Calculated properties

We ran r²SCAN on an O atom (neighbours In at 2.06 Å (which has 5 O), Zn at 2.10 Å (4 O), Zn at 2.15 Å (5 O), In at 2.29 Å (5 O); 2.8 Å from the defect) at an O vacancy (charge +2; the missing O was bonded to 2 In and 1 Zn; nearest metals Zn at 2.3 Å, In at 2.5 Å, In at 2.9 Å, Zn at 3.2 Å and In at 3.2 Å) in amorphous indium zinc oxide with an atomic In:Zn ratio of 5:1 (remark: not checked against measurements; a learned potential made the glass; without the cell's charged background, about 0.2 eV higher per unit of positive charge; with the core hole its sign may differ) and found that its initial-state O 1s core-level binding energy shift relative to the O average in the defect-free film is 0.36 eV and its O 1s binding energy shift in the initial-state approximation, relative to the same atom without the defect is 0.68 eV. We ran HSE06 on C on O's site next to Zn on Al's site in α-Al2O3 (space group R-3c) (in its lowest form at each charge) (remark: the supercell may bias an open shell's anisotropy; not checked against measurements) and found that its hydrostatic strain-induced shift in formation energy for charge state q = +2 at ΔV/V = -1.5%, with EF at the valence band maximum is 266 meV, its hydrostatic strain-induced shift in formation energy for charge state q = +2 at ΔV/V = +1.5%, with EF at the valence band maximum is -269 meV, its formation energy at -2% (001) biaxial strain relative to the unstrained crystal, charge state +2, Fermi level at the valence band maximum is 738 meV, its formation energy at +2% (001) biaxial strain relative to the unstrained crystal, charge state +2, Fermi level at the valence band maximum is -370 meV, its change in defect formation energy at -1% strain under uniaxial stress along [100] for charge state +2, most favorable orientation, Fermi level at the VBM is 46 meV and its change in defect formation energy at +1% strain under uniaxial stress along [100] for charge state +2, most favorable orientation, Fermi level at the VBM is -148 meV. When initially bare α-MoO3(010), after replacing 1.5 O per nm² by 2 Cl each (1.29 nm² cell) is calculated with r2SCAN+rVV10 (remark: a rebuilt layer, which a real surface needn't reach; from a provisional projection; the slab may be too thin), the mean Cl-Mo ICOHP for added chlorine bonded to 1 Mo is -4.62 eV and the mean ICOBI per Cl–Mo bond, added Cl with 1 Mo neighbors is 0.84. When Si vacancy migration in orthorhombic RhSi (space group Pnma, No. 62) (diffusion of a constituent element, unit-cell axis lengths b < a < c) is calculated with PBEsol on r2SCAN geometries (remark: not checked against measurements; a lower path may be missing; activation energies built on it missed their lab check), the activation energy for migration in the [010] direction is 1.19 eV and the upper bound on the barrier to 3D long-range migration, Em is 1.80 eV. We ran r2SCAN+rVV10 on initially clean Au(100) after adsorption of 5.9 I atoms per nm² (surface unit cell of 1.34 nm²) and found that its q_I from Bader charge analysis, averaged over added I with 2 Au in the first coordination shell is -0.11 e and its average I–Au bond length of added I bonded to 2 Au is 2.735 Å. We ran r2SCAN with HSE06 band edges on substitutional Ta on the Mg site (TaMg) in cubic ordered Mg0.125Zn0.875Se (space group F-43m, No. 216) (alloy with an ordered atomic arrangement) (remark: spin-orbit coupling matters here, and is left out; less sure for a partly filled d or f shell; an unsure finite-size correction; the host's gap may be too narrow) and found that its E(3+/2+) - E_VBM is 0.61 eV and its E_CBM - E(3+/2+) is 1.88 eV. We ran RPBE on cubic GaSb (space group F-43m, No. 216) (relaxed [100] tensile loading at a fixed hydrostatic pressure of −2 GPa, stress and strain measured from equilibrium at that pressure) and found that its true stress σ at a tensile strain of 15% is 6.33 GPa, its true stress σ at a tensile strain of 17.5% is 6.99 GPa, its true stress σ at a tensile strain of 20% is 7.47 GPa, its true stress σ at a tensile strain of 22.5% is 7.84 GPa, its true stress σ at a tensile strain of 25% is 8.12 GPa and its true stress σ at a tensile strain of 27.5% is 8.30 GPa. We ran HSE06 on the H-F pair (H(i)–F(O)) in C-type Y2O3 (charge -1, spin 1/2, about C1 symmetry, nucleus: Y with 6 O at 2.24 to 2.38 Å, 3.66 Å from the atom with the most spin) (remark: hardly checked against measurements for such a metal; the orbital term is left out, and may be large; the isotropic part lacks core polarization) and found that its smallest-magnitude principal value of the ⁸⁹Y hyperfine tensor is -20.2 MHz, its intermediate-magnitude principal value of the ⁸⁹Y hyperfine tensor is -21.2 MHz and its largest-magnitude principal value of the ⁸⁹Y hyperfine tensor is -29.9 MHz. We ran RPBE on Mn diffusion along the Σ11 (113)[1-10] symmetric tilt grain boundary in fcc Ir (remark: the same calculation in r2SCAN missed its lab check) and found that its [1-10] diffusion activation energy, migration plus any defect formation is 2.48 eV, its [33-2] diffusion activation energy, migration plus any defect formation is 3.54 eV, its change in diffusion activation energy from bulk to boundary (direction of lowest activation energy) is -1.51 eV and its activation enthalpy of s·δ·Dgb relative to volume diffusion, lowest-energy direction is -1.58 eV. When a substitutional nitrogen impurity (N_O) in amorphous In-Ga-Zn-O of composition In:Ga:Zn = 1:1:4 (EF = EC, μ = ½E(N2) and ½E(O2), site with original d(O–Ga) = 1.83 Å, d(O–Zn) = 1.98 Å, d(O–In) = 2.05 Å) is calculated with DD-PBE0 (remark: a learned potential made the glass; not checked against measurements, and a related check on crystals missed; one site in one model; includes a lasting rearrangement of the glass), the formation energy in charge state +1 is 5.36 eV. We ran rev-vdW-DF2 on subsurface interstitial F under the Pd(111) surface (the most weakly bound atom of an adsorbed layer of 10.1 F atoms/nm² (6 per cell), with the others left on the surface, most stable site up to 2.15 Å deep) (remark: a host atom moved far off its site; metastable, as a structure with a displaced host atom lies lower) and found that its maximum displacement of a substrate atom due to all F atoms in the supercell is 1.36 Å and its total host strain energy E_strain from all F atoms in the cell is 1.98 eV. When the H-vacancy pair (H(i)–V(B)) in c-BN (charge -1, spin 1/2, about Cs symmetry, nucleus: N with 4 B at 1.56 to 1.58 Å, 2.43 Å from the atom with the most spin, mean of 2 alike) is calculated with r2SCAN on HSE06 geometries, the ¹⁴N nuclear quadrupole coupling constant is 0.18 MHz and the N↑ − N↓ in the atom's Voronoi cell is 0.044 electrons. We ran transition-state theory on PBEsol on Pt_1 on Zn(0001) (remark: the same calculation in r2SCAN+rVV10 missed its lab check on barriers; the adatom is metastable, as it's lower once it enters or rearranges the surface; the prefactor is assumed, and may be tenfold off; only a scale, as the barrier is under 3 kT) and found that its single-path hopping rate in the most favorable direction at 25 °C is 2.2e+12 s⁻¹, its single-path hopping rate in the most favorable direction at 100 °C is 3.4e+12 s⁻¹, its single-path hopping rate in the most favorable direction at 250 °C is 6e+12 s⁻¹ and its single-path hopping rate in the most favorable direction at 400 °C is 8.8e+12 s⁻¹. We ran rev-vdW-DF2 on a ZrSSe/SnS2 van der Waals bilayer midway between AbC AbC and AbC BcA stacking, upper ZrSSe layer with S facing SnS2, Se facing vacuum and Zr in between (stacking listed bottom to top, anions in uppercase, layers strained to a common in-plane lattice constant) (remark: not checked against measurements; sensitive to the choice of valence shells) and found that its total energy relative to the AbC AbC-stacked bilayer is 24.91 meV per unit cell and its spacing of the atomic planes bounding the van der Waals gap is 3.065 Å. When the reaction Ru(tmm)(CO)3* → Ru(CH2C(CH)CH2)(CO)3* + H* on Ru(10-15) precovered with 8.9 NH per nm² (1.69 nm² cell, tmm: trimethylenemethane) is calculated with harmonic transition-state theory on optB88-vdW//rev-vdW-DF2 (remark: the same calculation in rev-vdW-DF2 missed its lab check on clean surfaces' barriers; may be too fast, as any rise to the separated fragments isn't counted), the log₁₀ of the forward rate constant kf (s⁻¹) at 200 °C is 1.7, the log₁₀ of the forward rate constant kf (s⁻¹) at 300 °C is 3.7, the log₁₀ of the forward rate constant kf (s⁻¹) at 400 °C is 5.1 and the common logarithm of the reaction probability per surface collision from the gas phase at 300 °C, layer blocking not included is -0.4. We ran rev-vdW-DF2 on the reaction Rh(hfac)(CO)2* → Rh(CF3C(O)CC(CF3)O)(CO)2* + H* on Rh(100) (hfac: hexafluoroacetylacetonate) (remark: this method missed its lab check) and found that its transition-state energy relative to the adsorbed reactant is 1.14 eV and its energy of the activated complex relative to the reactant in the gas phase is -3.11 eV.